## ordered CsCl0.5I0.5 [R-3m]
HSE06@PBE results
calculated band gap Eg: 5.17 eV

## ordered MnGeSe1.5Te0.5 [Pm], uniaxial strain ε = -0.8% along [100]
rev-vdW-DF2 results
maximum first-shell bond length around selenium: 3.037 Å
mean transverse strain ε_trans: 0.187 %

## rutile manganese dioxide, -1.5% biaxial strain in (001), no Poisson relaxation
HSE06 results
magnetic moment: 0.00 μB per atom

## PNbS4 [P-6m2]
PBE+D3(BJ) results
volume per atom: 18.0 Å3/atom

## Dy3Co11C4 [P6/mmm]
PBE results
volume per atom: 11.5 Å3/atom

## ordered GaP0.5As0.5 [Cm], +3.6% biaxial strain in (010), no Poisson relaxation
revPBE results
calculated band gap Eg: 0.25 eV
measured: unstrained GaP0.5As0.5 (alloy, F-43m): band gap = 2.05 eV

## Cd2ZnS3 [Imm2], at 3 GPa
PBE results
lowest optical-branch frequency at the BZ center (negative for an imaginary mode): 45.56 1/cm
ε∞ (isotropic average): 6.090
mean long-wavelength refractive index: 2.468

## LaMnAu2 [P4/mmm], -1% equibiaxial strain in (001)
PBEsol results
strain along the (001) plane normal: 0.996 %

## PbCdCl4 [P2/m]
PBE results
electron effective mass: 0.72 mₑ

## ordered TaWSe3.5Te0.5 [P1], uniaxial strain ε = +1.6% along [001]
r2SCAN+D3(BJ) results
maximum first-shell bond length around selenium: 2.607 Å
mean transverse strain ε_trans: -0.202 %

## VRuS4 [P21/c], at 5 gigapascals
WC results
DOS near EF (about ±0.4 eV): 0.305 states/eV per atom
DOS spin polarization near EF: 7.95 %
maximum local spin moment: 2.169 μB

## NdFe2Sb2 [I4/mmm]
PBE results
DOS near EF (about ±0.2 eV): 1.478 states/eV per atom
DOS spin polarization near EF: 62.61 %
maximum local spin moment: 3.273 μB

## Mg5ZnO6 [C2/m], -1% equibiaxial strain in (001)
AM05 results
electron effective mass: 0.32 mₑ

## TiFe2C [Fm-3m]
PBEsol results
volume per atom: 9.4 Å3/atom

## NaSn2As2 [R-3m]
PET-MAD-S 1.6 (machine-learned potential) results
heat of formation: -0.30 eV atom⁻¹

## Ba2Fe2OS2F2 [I4/mmm], uniaxial strain ε = -3.6% along [001]
PBEsol results
maximum local spin moment: 3.295 μB
strain energy per atom: 6.162 meV atom⁻¹
σ (uniaxial, tension positive): -3.025 GPa